Relaxed structures from a DFT study of interstitial H near the interface of pseudomorphic Al0.5Ga0.5N on GaN(0001)

They can include metastable forms and reference structures, such as a clean host or a free molecule. Learned potentials proposed many of the starting structures, and made any amorphous part.

A periodic cell (Al40Ga120HN160, charge +1), relaxed in r2SCAN:
321
Lattice="12.7344 0 0 0 11.0283 0 0 0 25.6158" pbc="T T T"
N -0.001 1.839 0.738
N 3.18 1.836 0.693
N 6.368 1.839 0.738
N 9.548 1.837 0.687
N 1.588 4.594 0.692
N 4.776 4.596 0.738
N 7.957 4.595 0.69
N 11.142 4.596 0.735
N 3.184 7.354 0.739
N 6.365 7.352 0.69
N 9.551 7.353 0.731
N 12.73 7.351 0.69
N 1.592 10.109 0.736
N 4.772 10.107 0.691
N 7.959 10.11 0.732
N 11.139 10.108 0.686
Ga 4.769 0.915 1.347
Ga 11.135 0.915 1.345
Ga 3.177 3.673 1.347
Ga 9.544 3.672 1.345
Ga 1.584 6.43 1.347
Ga 7.953 6.431 1.345
Ga 6.361 9.187 1.345
Ga 12.726 9.187 1.345
Ga 1.595 0.922 1.359
Ga 7.964 0.921 1.357
Ga 0.003 3.679 1.359
Ga 6.372 3.679 1.359
Ga 4.78 6.437 1.359
Ga 11.146 6.437 1.357
Ga 3.187 9.194 1.361
Ga 9.555 9.193 1.354
N 1.592 0.92 3.312
N 4.772 0.918 3.304
N 7.959 0.92 3.309
N 11.139 0.918 3.302
N 0 3.677 3.311
N 3.18 3.675 3.305
N 6.367 3.677 3.312
N 9.547 3.675 3.302
N 1.588 6.432 3.304
N 4.776 6.434 3.312
N 7.956 6.432 3.302
N 11.143 6.434 3.309
N 3.184 9.191 3.313
N 6.364 9.189 3.303
N 9.551 9.191 3.306
N 12.731 9.189 3.302
Ga 3.183 1.839 3.941
Ga 6.365 1.837 3.936
Ga 9.55 1.838 3.937
Ga 12.732 1.837 3.936
Ga 1.591 4.595 3.941
Ga 4.773 4.594 3.937
Ga 7.959 4.596 3.938
Ga 11.14 4.595 3.935
Ga -0.001 7.353 3.939
Ga 3.181 7.351 3.937
Ga 6.367 7.353 3.939
Ga 9.548 7.352 3.933
Ga 1.589 10.109 3.936
Ga 4.775 10.11 3.939
Ga 7.957 10.108 3.933
Ga 11.141 10.109 3.937
N 3.182 1.839 5.899
N 6.365 1.838 5.896
N 9.549 1.838 5.893
N 12.733 1.838 5.896
N 1.591 4.594 5.899
N 4.773 4.594 5.897
N 7.957 4.595 5.896
N 11.141 4.595 5.894
N -0.001 7.352 5.896
N 3.182 7.35 5.896
N 6.365 7.352 5.896
N 9.549 7.352 5.891
N 1.589 10.11 5.894
N 4.774 10.11 5.896
N 7.958 10.108 5.891
N 11.14 10.109 5.893
Ga 1.59 0.919 6.524
Ga 4.773 0.919 6.525
Ga 7.958 0.918 6.52
Ga 11.14 0.918 6.521
Ga 3.182 3.676 6.527
Ga 6.365 3.676 6.524
Ga 9.55 3.675 6.52
Ga 12.732 3.676 6.524
Ga 1.589 6.432 6.524
Ga 4.774 6.432 6.524
Ga 7.959 6.434 6.521
Ga 11.139 6.433 6.52
Ga 3.181 9.19 6.519
Ga 6.367 9.191 6.521
Ga 9.549 9.19 6.522
Ga 12.732 9.191 6.521
N 1.591 0.919 8.488
N 4.772 0.919 8.486
N 7.959 0.917 8.48
N 11.139 0.918 8.478
N 3.182 3.676 8.492
N 6.364 3.677 8.488
N 9.549 3.674 8.478
N 12.733 3.677 8.488
N 1.588 6.431 8.486
N 4.774 6.431 8.488
N 7.959 6.434 8.478
N 11.138 6.434 8.48
N 3.181 9.19 8.479
N 6.367 9.191 8.478
N 9.548 9.19 8.482
N 12.731 9.191 8.478
Ga 3.183 1.838 9.113
Ga 6.368 1.835 9.104
Ga 9.55 1.838 9.107
Ga 12.727 1.835 9.104
Ga 1.591 4.595 9.113
Ga 4.773 4.594 9.114
Ga 7.962 4.598 9.103
Ga 11.136 4.597 9.106
Ga 3.18 7.354 9.103
Ga 6.371 7.354 9.103
Ga 9.548 7.353 9.111
Ga 12.728 7.354 9.103
Ga 1.588 10.104 9.105
Ga 4.776 10.105 9.103
Ga 7.958 10.108 9.11
Ga 11.14 10.109 9.108
N 3.184 1.84 11.089
N 6.369 1.832 11.065
N 9.551 1.84 11.066
N 12.723 1.833 11.064
N 1.594 4.595 11.089
N 4.77 4.592 11.094
N 7.965 4.599 11.061
N 11.133 4.597 11.066
N 3.179 7.356 11.065
N 6.374 7.355 11.061
N 9.546 7.351 11.073
N 12.728 7.355 11.061
N 1.585 10.101 11.067
N 4.777 10.103 11.061
N 7.957 10.107 11.072
N 11.141 10.11 11.067
Ga 1.575 0.909 11.677
Ga 4.787 0.906 11.687
Ga 7.964 0.916 11.695
Ga 11.133 0.915 11.706
Ga 3.179 3.674 11.703
Ga 6.384 3.669 11.674
Ga 9.547 3.674 11.704
Ga 12.716 3.669 11.677
Ga 1.584 6.45 11.687
Ga 7.958 6.432 11.706
Ga 11.139 6.434 11.695
Ga 4.778 6.452 11.674
Ga 3.183 9.194 11.693
Ga 6.369 9.189 11.704
Ga 9.55 9.19 11.697
Ga 12.725 9.189 11.704
N 1.6 0.918 13.63
N 0.004 3.685 13.63
N 6.425 3.683 13.631
N 4.811 6.482 13.631
N 4.762 0.882 13.654
N 7.991 0.937 13.652
N 11.107 0.9 13.676
N 9.519 3.655 13.675
N 1.551 6.441 13.654
N 7.927 6.413 13.677
N 11.17 6.45 13.653
N 3.213 9.211 13.652
N 6.342 9.173 13.675
N 9.58 9.208 13.654
N 12.694 9.174 13.675
N 3.15 3.658 13.769
Al 3.181 1.747 14.179
Al 1.511 4.64 14.179
Ga 4.865 4.648 14.181
Ga 6.374 1.831 14.264
Al 9.55 1.837 14.258
Ga 12.725 1.834 14.264
Al 7.973 4.596 14.257
Ga 11.128 4.597 14.27
Ga 3.18 7.36 14.264
Al 6.379 7.364 14.257
Ga 9.55 7.355 14.271
Al 12.721 7.363 14.256
Ga 1.582 10.096 14.268
Al 4.782 10.096 14.255
Ga 7.963 10.111 14.271
Al 11.137 10.111 14.258
N 3.15 1.776 16.096
Ga 3.177 3.672 16.071
N 1.521 4.598 16.096
N 9.516 1.819 16.155
N 0.032 1.857 16.225
N 6.391 1.856 16.226
N 4.823 4.623 16.177
N 7.921 4.574 16.154
N 11.171 4.611 16.23
N 6.33 7.331 16.154
N 12.701 7.332 16.154
N 3.21 7.365 16.225
N 9.578 7.369 16.231
N 1.619 10.127 16.229
N 4.741 10.09 16.153
N 7.986 10.127 16.231
N 11.108 10.091 16.155
Al 1.587 0.918 16.798
Ga 4.776 0.909 16.805
Al 7.964 0.92 16.798
Ga 11.131 0.913 16.803
Al 6.375 3.673 16.797
Ga 9.541 3.67 16.804
Al 12.73 3.674 16.798
Ga 1.582 6.439 16.805
Al 4.776 6.442 16.797
Ga 7.951 6.429 16.804
Al 11.143 6.436 16.799
Al 3.186 9.193 16.797
Ga 6.361 9.185 16.803
Al 9.553 9.193 16.799
Ga 12.721 9.187 16.803
H 3.212 3.693 17.977
N 1.633 0.943 18.691
N 7.99 0.942 18.691
N 0.042 3.7 18.691
N 6.396 3.699 18.691
N 4.809 6.448 18.691
N 11.176 6.453 18.692
N 3.217 9.206 18.691
N 9.584 9.212 18.692
N 4.738 0.901 18.761
N 11.113 0.904 18.761
N 9.518 3.657 18.761
N 1.558 6.41 18.761
N 7.925 6.414 18.762
N 6.334 9.172 18.76
N 12.701 9.173 18.761
N 3.158 3.662 18.985
Ga 0.007 1.843 19.343
Ga 6.375 1.842 19.345
Al 9.545 1.835 19.336
Al 7.959 4.593 19.337
Ga 11.144 4.601 19.339
Ga 3.19 7.356 19.345
Al 6.366 7.354 19.337
Ga 9.557 7.359 19.338
Al 12.723 7.354 19.337
Ga 1.596 10.108 19.34
Al 4.772 10.1 19.337
Ga 7.967 10.115 19.338
Al 11.136 10.108 19.336
Al 3.179 1.78 19.394
Al 1.539 4.62 19.394
Ga 4.84 4.633 19.403
N 9.514 1.817 21.226
N 7.921 4.573 21.226
N 6.329 7.331 21.227
N 12.698 7.332 21.226
N 4.739 10.089 21.227
N 11.106 10.089 21.225
N 3.147 1.807 21.263
N 0.032 1.857 21.3
N 6.396 1.857 21.3
N 1.546 4.58 21.263
N 4.815 4.619 21.336
N 11.173 4.612 21.297
N 3.214 7.369 21.301
N 9.581 7.37 21.296
N 1.621 10.127 21.297
N 7.989 10.128 21.295
Al 1.588 0.916 21.89
Ga 4.773 0.907 21.89
Al 7.964 0.921 21.873
Ga 11.13 0.913 21.873
Ga 3.173 3.671 21.895
Al 6.38 3.676 21.892
Ga 9.54 3.67 21.873
Al 12.729 3.676 21.89
Ga 1.579 6.438 21.89
Al 4.781 6.445 21.892
Ga 7.949 6.428 21.873
Al 11.145 6.436 21.873
Al 3.187 9.194 21.876
Ga 6.359 9.185 21.873
Al 9.554 9.193 21.871
Ga 12.721 9.185 21.873
N 1.623 0.938 23.776
N 4.742 0.897 23.838
N 7.994 0.94 23.765
N 11.106 0.899 23.827
N 0.032 3.695 23.776
N 3.148 3.656 23.841
N 6.405 3.695 23.777
N 9.515 3.656 23.828
N 1.556 6.416 23.838
N 7.923 6.413 23.828
N 4.81 6.458 23.777
N 11.178 6.454 23.764
N 3.218 9.212 23.767
N 6.332 9.17 23.828
N 9.585 9.211 23.763
N 12.698 9.17 23.828
Ga 0 1.839 24.407
Al 3.179 1.834 24.415
Ga 6.374 1.839 24.408
Al 9.546 1.836 24.407
Al 1.585 4.594 24.414
Ga 4.782 4.599 24.407
Al 7.957 4.594 24.412
Ga 11.144 4.599 24.404
Ga 3.187 7.359 24.409
Al 6.365 7.352 24.412
Ga 9.555 7.356 24.398
Al 12.727 7.352 24.411
Ga 1.594 10.11 24.405
Al 4.772 10.105 24.412
Ga 7.964 10.112 24.399
Al 11.137 10.107 24.406

A periodic cell (Al40Ga120HN160, charge +1), relaxed in r2SCAN:
321
Lattice="12.7344 0 0 0 11.0283 0 0 0 25.6158" pbc="T T T"
N 0.001 1.84 0.738
N 3.182 1.839 0.692
N 6.369 1.841 0.735
N 9.548 1.839 0.69
N 1.59 4.596 0.693
N 4.777 4.598 0.735
N 7.957 4.595 0.685
N 11.143 4.598 0.735
N 3.185 7.353 0.736
N 6.365 7.353 0.686
N 9.552 7.355 0.731
N 12.732 7.351 0.691
N 1.593 10.111 0.738
N 4.774 10.109 0.692
N 7.96 10.112 0.732
N 11.14 10.109 0.693
Ga 4.77 0.917 1.346
Ga 11.136 0.917 1.346
Ga 3.178 3.675 1.346
Ga 9.544 3.675 1.344
Ga 1.586 6.431 1.348
Ga 7.953 6.431 1.34
Ga 6.362 9.188 1.344
Ga 12.728 9.188 1.347
Ga 1.597 0.923 1.359
Ga 7.964 0.923 1.356
Ga 0.004 3.681 1.358
Ga 6.373 3.681 1.356
Ga 4.781 6.438 1.357
Ga 11.146 6.438 1.357
Ga 3.189 9.194 1.359
Ga 9.555 9.194 1.356
N 1.593 0.921 3.313
N 4.772 0.919 3.304
N 7.96 0.921 3.31
N 11.14 0.919 3.304
N 0.001 3.678 3.312
N 3.181 3.676 3.305
N 6.368 3.678 3.309
N 9.548 3.676 3.302
N 1.589 6.433 3.306
N 4.776 6.435 3.31
N 7.956 6.433 3.298
N 11.144 6.435 3.31
N 3.184 9.193 3.312
N 6.364 9.19 3.302
N 9.552 9.193 3.309
N 12.732 9.191 3.305
Ga -0.001 1.838 3.937
Ga 3.184 1.839 3.941
Ga 6.365 1.839 3.935
Ga 9.551 1.84 3.938
Ga 1.592 4.596 3.941
Ga 4.774 4.595 3.935
Ga 7.959 4.597 3.935
Ga 11.141 4.595 3.935
Ga 0 7.354 3.939
Ga 3.183 7.354 3.935
Ga 6.368 7.353 3.936
Ga 9.549 7.352 3.932
Ga 1.59 10.11 3.938
Ga 4.776 10.111 3.94
Ga 7.957 10.11 3.933
Ga 11.143 10.111 3.94
N 0 1.838 5.898
N 3.182 1.838 5.9
N 6.365 1.838 5.894
N 9.551 1.839 5.896
N 1.591 4.594 5.9
N 4.773 4.595 5.894
N 7.958 4.597 5.891
N 11.143 4.595 5.894
N -0.001 7.355 5.897
N 3.183 7.355 5.895
N 6.367 7.353 5.892
N 9.549 7.353 5.89
N 1.591 10.112 5.899
N 4.774 10.111 5.899
N 7.958 10.11 5.89
N 11.143 10.111 5.899
Ga 1.59 0.92 6.529
Ga 4.774 0.921 6.526
Ga 7.957 0.919 6.519
Ga 11.143 0.921 6.526
Ga 3.184 3.675 6.527
Ga 6.367 3.678 6.519
Ga 9.549 3.678 6.519
Ga 12.732 3.675 6.526
Ga 1.591 6.435 6.519
Ga 4.775 6.434 6.519
Ga 7.958 6.434 6.52
Ga 11.14 6.434 6.519
Ga 0.001 9.192 6.526
Ga 3.181 9.192 6.526
Ga 6.368 9.19 6.519
Ga 9.548 9.19 6.519
N 1.59 0.92 8.498
N 4.771 0.923 8.489
N 7.957 0.918 8.479
N 11.144 0.922 8.489
N 3.184 3.672 8.49
N 6.368 3.678 8.479
N 9.547 3.678 8.476
N 12.731 3.672 8.492
N 1.591 6.434 8.476
N 4.775 6.434 8.479
N 7.958 6.434 8.478
N 11.139 6.434 8.479
N 0.002 9.193 8.49
N 3.178 9.193 8.492
N 6.368 9.19 8.477
N 9.547 9.19 8.479
Ga 0 1.836 9.123
Ga 3.181 1.837 9.122
Ga 6.369 1.841 9.104
Ga 9.546 1.842 9.101
Ga 1.592 4.599 9.101
Ga 4.779 4.597 9.105
Ga 7.959 4.598 9.107
Ga 11.135 4.597 9.104
Ga -0.001 7.349 9.101
Ga 3.182 7.348 9.104
Ga 6.369 7.353 9.106
Ga 9.547 7.352 9.108
Ga 1.589 10.112 9.123
Ga 4.78 10.108 9.101
Ga 7.956 10.109 9.108
Ga 11.137 10.108 9.101
N 0.002 1.833 11.109
N 3.177 1.836 11.105
N 6.369 1.842 11.064
N 9.546 1.844 11.059
N 1.593 4.604 11.058
N 4.779 4.597 11.065
N 7.96 4.598 11.066
N 11.131 4.596 11.065
N -0.001 7.347 11.06
N 3.182 7.344 11.065
N 6.37 7.354 11.065
N 9.545 7.351 11.07
N 1.588 10.115 11.109
N 4.784 10.107 11.058
N 7.955 10.11 11.07
N 11.135 10.107 11.059
Ga 1.591 0.92 11.726
Ga 4.793 0.91 11.687
Ga 7.958 0.92 11.692
Ga 11.118 0.91 11.684
Ga 3.185 3.697 11.687
Ga 6.371 3.679 11.695
Ga 9.544 3.677 11.705
Ga 12.731 3.7 11.674
Ga 1.589 6.437 11.703
Ga 4.782 6.435 11.692
Ga 7.955 6.432 11.707
Ga 11.136 6.435 11.692
Ga 3.203 9.179 11.674
Ga 6.37 9.186 11.705
Ga 9.543 9.188 11.694
Ga 12.712 9.177 11.683
N 7.988 0.934 13.648
N 0.023 3.731 13.628
N 4.816 6.454 13.648
N 11.163 6.454 13.648
N 3.241 9.187 13.627
N 4.774 0.894 13.651
N 11.078 0.892 13.652
N 3.162 3.692 13.651
N 6.401 3.694 13.652
N 9.517 3.657 13.675
N 1.56 6.421 13.674
N 7.927 6.415 13.676
N 12.676 9.15 13.652
N 6.339 9.171 13.674
N 9.576 9.208 13.65
N 1.622 0.938 13.826
Al 3.287 1.899 14.182
Ga 12.616 1.908 14.185
Ga 1.592 9.973 14.185
Ga 6.386 1.842 14.272
Al 9.53 1.84 14.258
Al 1.595 4.606 14.252
Ga 4.793 4.611 14.271
Al 7.959 4.598 14.259
Ga 11.125 4.613 14.272
Ga 3.197 7.334 14.271
Al 12.722 7.335 14.257
Al 6.373 7.355 14.259
Ga 9.544 7.356 14.272
Al 4.787 10.107 14.253
Ga 7.958 10.11 14.271
Al 11.129 10.103 14.253
Al 1.594 0.922 15.936
N 3.194 1.846 16.086
N 1.56 4.573 16.148
N 4.738 10.095 16.148
N 11.113 10.093 16.149
N 9.52 1.818 16.153
N 0.008 1.868 16.167
N 6.397 1.855 16.23
N 4.804 4.615 16.23
N 7.926 4.577 16.154
N 11.175 4.612 16.229
N 6.334 7.336 16.154
N 12.701 7.335 16.152
N 3.213 7.373 16.228
N 9.581 7.371 16.23
N 1.62 10.103 16.167
N 7.988 10.128 16.23
Ga 4.769 0.913 16.802
Al 7.963 0.921 16.799
Ga 11.135 0.911 16.801
Al 0.008 3.678 16.794
Ga 3.175 3.676 16.801
Al 6.373 3.681 16.799
Ga 9.542 3.673 16.804
Ga 1.583 6.43 16.802
Al 4.781 6.439 16.799
Ga 7.95 6.43 16.804
Al 11.145 6.437 16.799
Al 3.188 9.199 16.794
Ga 6.359 9.187 16.803
Al 9.553 9.193 16.798
Ga 12.723 9.189 16.8
H 1.553 0.896 17.929
N 7.992 0.939 18.691
N 0.034 3.688 18.688
N 6.402 3.698 18.691
N 4.809 6.456 18.691
N 11.176 6.454 18.69
N 3.209 9.214 18.688
N 9.588 9.214 18.691
N 4.737 0.905 18.758
N 11.113 0.904 18.758
N 3.152 3.653 18.758
N 9.518 3.658 18.761
N 1.559 6.41 18.76
N 7.926 6.418 18.761
N 6.33 9.176 18.76
N 12.706 9.172 18.757
N 1.617 0.935 18.935
Ga 6.38 1.845 19.338
Al 9.539 1.837 19.336
Al 1.586 4.589 19.339
Ga 4.787 4.605 19.338
Al 7.954 4.596 19.336
Ga 11.145 4.604 19.338
Al 12.727 7.343 19.336
Ga 3.192 7.351 19.338
Al 6.362 7.353 19.336
Ga 9.556 7.359 19.337
Al 4.767 10.108 19.339
Ga 7.965 10.114 19.338
Al 11.138 10.107 19.34
Al 3.225 1.863 19.387
Ga 12.686 1.873 19.398
Ga 1.597 10.051 19.398
N 9.515 1.817 21.225
N 1.555 4.573 21.228
N 7.923 4.575 21.225
N 6.331 7.333 21.225
N 12.698 7.333 21.226
N 4.736 10.09 21.228
N 11.109 10.091 21.228
N 3.155 1.823 21.259
N 0.02 1.863 21.334
N 6.397 1.856 21.295
N 4.805 4.615 21.296
N 11.174 4.614 21.296
N 3.214 7.371 21.296
N 9.582 7.372 21.295
N 1.622 10.117 21.334
N 7.989 10.129 21.295
Al 1.596 0.923 21.892
Ga 4.774 0.911 21.887
Al 7.963 0.922 21.872
Ga 11.123 0.911 21.89
Al 0.002 3.688 21.89
Ga 3.175 3.681 21.888
Al 6.372 3.68 21.872
Ga 9.54 3.672 21.872
Ga 1.582 6.429 21.873
Al 4.781 6.437 21.872
Ga 7.949 6.429 21.87
Al 11.145 6.437 21.872
Al 3.193 9.188 21.89
Ga 6.358 9.186 21.871
Al 9.554 9.194 21.872
Ga 12.717 9.179 21.89
N 1.627 0.941 23.778
N 4.743 0.899 23.837
N 7.994 0.942 23.764
N 11.105 0.898 23.839
N 0.036 3.702 23.776
N 3.149 3.661 23.837
N 6.402 3.698 23.764
N 9.516 3.657 23.827
N 1.557 6.415 23.829
N 7.924 6.415 23.825
N 4.811 6.455 23.764
N 11.178 6.455 23.764
N 3.222 9.21 23.776
N 6.333 9.172 23.827
N 9.586 9.213 23.764
N 12.697 9.17 23.839
Ga 0.003 1.844 24.406
Al 3.182 1.838 24.413
Ga 6.374 1.843 24.402
Al 9.545 1.838 24.41
Al 1.589 4.597 24.415
Ga 4.782 4.601 24.402
Al 7.955 4.595 24.404
Ga 11.145 4.601 24.403
Al 12.73 7.349 24.412
Ga 3.189 7.354 24.404
Al 6.364 7.352 24.405
Ga 9.555 7.357 24.397
Ga 1.597 10.111 24.406
Al 4.775 10.107 24.414
Ga 7.964 10.114 24.398
Al 11.136 10.107 24.414

A periodic cell (Al40Ga120HN160, net moment 1 μB), relaxed in r2SCAN:
321
Lattice="12.7344 0 0 0 11.0283 0 0 0 25.6158" pbc="T T T"
N 0.005 1.838 0.732
N 3.186 1.834 0.686
N 6.373 1.836 0.737
N 9.553 1.835 0.687
N 1.594 4.591 0.685
N 4.781 4.593 0.733
N 7.963 4.592 0.689
N 11.149 4.594 0.731
N 0.002 7.348 0.684
N 6.37 7.349 0.69
N 3.188 7.35 0.733
N 9.557 7.351 0.732
N 1.597 10.107 0.733
N 4.777 10.104 0.69
N 7.965 10.107 0.733
N 11.145 10.106 0.685
Ga 4.773 0.913 1.343
Ga 11.141 0.914 1.342
Ga 3.182 3.67 1.341
Ga 9.55 3.671 1.343
Ga 1.589 6.427 1.342
Ga 7.958 6.428 1.343
Ga 6.366 9.185 1.345
Ga 12.732 9.184 1.341
Ga 1.6 0.92 1.353
Ga 7.969 0.919 1.356
Ga 0.009 3.678 1.354
Ga 6.376 3.677 1.355
Ga 4.784 6.434 1.355
Ga 11.152 6.434 1.353
Ga 3.192 9.19 1.356
Ga 9.56 9.191 1.354
N 1.593 0.92 3.307
N 4.773 0.918 3.301
N 7.96 0.92 3.309
N 11.14 0.918 3.299
N 0.001 3.677 3.307
N 3.181 3.675 3.3
N 6.368 3.677 3.308
N 9.548 3.675 3.3
N 1.589 6.432 3.3
N 4.776 6.434 3.308
N 7.956 6.432 3.3
N 11.144 6.434 3.307
N 3.185 9.191 3.309
N 6.365 9.189 3.302
N 9.552 9.191 3.307
N 12.732 9.189 3.299
Ga 3.184 1.839 3.939
Ga 6.365 1.838 3.936
Ga 9.55 1.839 3.938
Ga 12.733 1.838 3.934
Ga 1.592 4.596 3.939
Ga 4.773 4.595 3.935
Ga 7.958 4.596 3.938
Ga 11.141 4.595 3.934
Ga 0 7.353 3.938
Ga 3.182 7.352 3.936
Ga 6.367 7.353 3.939
Ga 9.548 7.352 3.934
Ga 1.59 10.109 3.934
Ga 4.775 10.11 3.94
Ga 7.957 10.109 3.936
Ga 11.142 10.11 3.937
N 3.18 1.841 5.894
N 6.361 1.84 5.893
N 9.545 1.84 5.892
N 12.729 1.84 5.891
N 1.587 4.598 5.894
N 4.769 4.597 5.892
N 7.952 4.598 5.894
N 11.136 4.597 5.891
N 3.179 7.355 5.893
N 6.362 7.355 5.894
N 9.544 7.355 5.89
N 12.73 7.356 5.893
N 1.587 10.112 5.89
N 4.771 10.113 5.895
N 7.953 10.111 5.893
N 11.137 10.112 5.892
Ga 1.588 0.922 6.525
Ga 4.77 0.922 6.529
Ga 7.952 0.921 6.526
Ga 11.136 0.922 6.523
Ga 3.178 3.679 6.527
Ga 6.36 3.678 6.528
Ga 9.543 3.678 6.523
Ga 12.728 3.679 6.525
Ga 1.587 6.437 6.526
Ga 4.77 6.434 6.526
Ga 7.953 6.436 6.527
Ga 11.135 6.437 6.521
Ga 3.178 9.194 6.525
Ga 6.362 9.193 6.528
Ga 9.544 9.193 6.526
Ga 12.729 9.195 6.524
N 1.586 0.924 8.482
N 4.766 0.925 8.485
N 7.948 0.922 8.483
N 11.131 0.923 8.476
N 3.173 3.681 8.483
N 6.354 3.68 8.486
N 9.536 3.68 8.477
N 12.723 3.681 8.483
N 1.582 6.44 8.482
N 4.767 6.435 8.483
N 7.948 6.438 8.482
N 11.129 6.441 8.476
N 3.175 9.198 8.482
N 6.357 9.194 8.484
N 9.54 9.195 8.483
N 12.726 9.2 8.477
Ga 3.175 1.845 9.12
Ga 6.357 1.842 9.119
Ga 9.541 1.843 9.112
Ga 12.724 1.837 9.108
Ga 1.583 4.601 9.113
Ga 4.762 4.598 9.122
Ga 7.947 4.6 9.114
Ga 11.125 4.602 9.105
Ga 3.177 7.36 9.111
Ga 6.358 7.356 9.117
Ga 9.538 7.357 9.117
Ga 12.72 7.363 9.104
Ga 1.583 10.115 9.117
Ga 4.768 10.116 9.117
Ga 7.948 10.113 9.118
Ga 11.133 10.116 9.113
N 6.354 1.842 11.076
N 9.539 1.845 11.066
N 12.72 1.833 11.062
N 3.175 1.851 11.079
N 1.575 4.608 11.071
N 4.754 4.598 11.083
N 7.942 4.602 11.069
N 11.113 4.606 11.058
N 3.178 7.364 11.065
N 6.354 7.357 11.073
N 9.532 7.358 11.075
N 12.712 7.371 11.054
N 1.58 10.118 11.076
N 4.768 10.119 11.073
N 7.944 10.113 11.076
N 11.129 10.119 11.066
Ga 1.583 0.929 11.708
Ga 4.764 0.926 11.719
Ga 7.949 0.925 11.704
Ga 11.127 0.925 11.71
Ga 3.162 3.685 11.726
Ga 6.353 3.68 11.707
Ga 9.529 3.681 11.707
Ga 12.701 3.676 11.664
Ga 4.763 6.438 11.708
Ga 7.942 6.437 11.714
Ga 11.129 6.442 11.697
Ga 1.573 6.463 11.678
Ga 3.175 9.201 11.704
Ga 6.354 9.193 11.715
Ga 9.54 9.197 11.703
Ga 12.718 9.204 11.709
N 12.706 3.69 13.599
N 1.535 6.472 13.626
N 4.736 0.909 13.684
N 7.98 0.939 13.658
N 11.098 0.912 13.677
N 1.616 0.954 13.665
N 3.103 3.685 13.713
N 6.378 3.695 13.658
N 9.493 3.661 13.67
N 7.912 6.418 13.681
N 4.79 6.451 13.665
N 11.157 6.462 13.653
N 3.205 9.22 13.659
N 6.327 9.172 13.681
N 9.571 9.216 13.657
N 12.688 9.199 13.673
Al 1.496 4.653 14.149
Al 3.178 1.85 14.28
Ga 6.362 1.841 14.281
Al 9.538 1.845 14.26
Ga 12.723 1.854 14.263
Ga 4.758 4.596 14.291
Al 7.941 4.598 14.26
Ga 11.11 4.604 14.266
Ga 3.167 7.36 14.265
Al 6.353 7.352 14.267
Ga 9.534 7.361 14.274
Al 12.709 7.383 14.253
Ga 1.583 10.124 14.279
Al 4.769 10.111 14.263
Ga 7.949 10.112 14.276
Al 11.128 10.126 14.26
N 1.133 4.822 15.975
N 12.642 7.412 16.15
N 3.214 1.742 16.173
N 6.413 1.842 16.245
N 9.514 1.821 16.159
N 0.034 1.88 16.229
N 4.909 4.605 16.244
N 7.934 4.579 16.154
N 11.078 4.628 16.228
N 6.326 7.322 16.163
N 3.197 7.357 16.231
N 9.558 7.384 16.233
N 1.618 10.138 16.241
N 4.756 10.052 16.158
N 7.984 10.123 16.237
N 11.091 10.119 16.157
H 2.007 4.319 16.339
Al 1.611 0.937 16.81
Ga 4.813 0.851 16.82
Al 7.974 0.91 16.806
Ga 11.132 0.928 16.804
Al 6.432 3.666 16.814
Ga 9.512 3.669 16.813
Al 12.614 3.696 16.792
Al 4.776 6.419 16.811
Ga 7.944 6.425 16.806
Ga 1.513 6.528 16.797
Al 11.12 6.454 16.791
Al 3.186 9.189 16.799
Ga 6.368 9.163 16.809
Al 9.551 9.201 16.801
Ga 12.704 9.23 16.807
Ga 3.449 3.521 16.947
N 1.645 0.939 18.706
N 8.009 0.931 18.701
N 0.05 3.697 18.677
N 6.433 3.683 18.711
N 4.819 6.441 18.706
N 11.182 6.453 18.689
N 3.226 9.2 18.696
N 9.594 9.209 18.697
N 4.769 0.874 18.781
N 11.124 0.902 18.766
N 9.531 3.651 18.776
N 1.564 6.405 18.751
N 7.935 6.406 18.77
N 6.348 9.158 18.771
N 12.707 9.173 18.769
N 3.233 3.612 18.879
Ga 0.023 1.843 19.335
Al 9.558 1.831 19.342
Al 1.621 4.574 19.317
Ga 11.162 4.602 19.338
Al -0.001 7.346 19.334
Ga 3.198 7.345 19.337
Al 6.373 7.34 19.342
Ga 9.565 7.355 19.337
Ga 1.606 10.107 19.339
Al 4.785 10.084 19.346
Ga 7.975 10.106 19.342
Al 11.145 10.107 19.339
Al 3.207 1.791 19.387
Ga 6.393 1.83 19.352
Ga 4.837 4.601 19.389
Al 7.976 4.587 19.351
N 9.526 1.811 21.234
N 1.571 4.565 21.216
N 7.938 4.569 21.24
N 6.343 7.324 21.234
N 12.708 7.324 21.226
N 4.75 10.074 21.237
N 11.115 10.085 21.231
N 3.162 1.79 21.266
N 6.411 1.848 21.312
N 0.044 1.852 21.298
N 4.833 4.612 21.336
N 11.188 4.609 21.297
N 3.223 7.36 21.299
N 9.591 7.366 21.299
N 1.631 10.118 21.301
N 7.999 10.121 21.303
Al 1.601 0.908 21.882
Ga 4.785 0.896 21.887
Al 7.976 0.914 21.877
Ga 11.145 0.91 21.871
Al 0.019 3.674 21.867
Ga 3.189 3.66 21.867
Al 6.391 3.67 21.89
Ga 9.557 3.665 21.873
Ga 1.592 6.417 21.865
Al 4.791 6.435 21.884
Ga 7.961 6.423 21.875
Al 11.156 6.431 21.869
Al 3.195 9.183 21.874
Ga 6.37 9.176 21.875
Al 9.564 9.188 21.872
Ga 12.733 9.177 21.868
N 1.631 0.932 23.773
N 4.752 0.891 23.84
N 8.005 0.934 23.77
N 11.116 0.895 23.829
N 0.045 3.693 23.762
N 3.157 3.651 23.828
N 6.415 3.69 23.779
N 9.527 3.652 23.83
N 1.564 6.407 23.825
N 7.932 6.409 23.832
N 11.186 6.449 23.763
N 4.818 6.453 23.775
N 3.226 9.205 23.768
N 6.341 9.165 23.832
N 9.594 9.206 23.766
N 12.706 9.164 23.827
Ga 0.011 1.838 24.398
Al 3.188 1.831 24.404
Ga 6.382 1.834 24.405
Al 9.556 1.832 24.406
Al 1.598 4.588 24.403
Ga 4.788 4.593 24.397
Al 7.967 4.59 24.409
Ga 11.157 4.594 24.395
Al 0.004 7.345 24.402
Al 6.372 7.347 24.41
Ga 3.193 7.35 24.399
Ga 9.564 7.351 24.397
Ga 1.602 10.105 24.399
Al 4.779 10.1 24.41
Ga 7.972 10.107 24.399
Al 11.147 10.103 24.403
